1. WMoO6 [Pm], +2.4% uniaxial strain along [010]: rVV10 atomic volume 13 Å3/atom
2. FeBN2 [P-3m1], at p = 4 GPa: rev-vdW-DF2 a-axis lattice constant 2.594 Å, length of lattice vector c 12.41 Å, theoretical density 4.348 g/cm³, average nearest-neighbour interatomic distance 1.616 Å, shortest bond length from Fe to its first coordination sphere 1.735 Å, longest Fe–X distance (X = first-shell neighbor) 1.735 Å
3. GeSi3O8 [P321], biaxially strained by -2% in the (0001) plane: GLLB-SC theoretical minimum direct energy gap 8.001 eV
4. Y6ScInN8 [C2/m]: LDA electron band mass 0.26 m0
5. SrCaSn2O6 [I-42m]: r2SCANh theoretical band gap 4.0 eV
6. SnSe2, free-standing 2D crystal: LDA IP 6.1 eV
7. CoAu2Cu [C2/m], biaxially strained by -1% in the (100) plane: LDA total magnetic moment per atom 0.4 μB/atom
8. Na2Zn2SiSe [P4mm]: PBEsol atomic volume 20 Å3/atom
9. Zr3TiO6Se2 [Pm]: r2SCAN formation energy from the elements -3.0 eV per atom
10. Hf2WTiO8 [Pm]: revPBE (remark: doubtful: it includes the strain energy of another functional's geometry) formation energy from the elements -2.8 eV per atom
11. MgAl2ZrO6 [P4/mmm]: PBE formation energy from the elements -2.6 eV per atom
12. AgCuAl [P3m1]: MS2 N(E) within ~0.2 eV of EF 0.301 states/eV per atom, mean Fermi speed 9.291 10⁵ m/s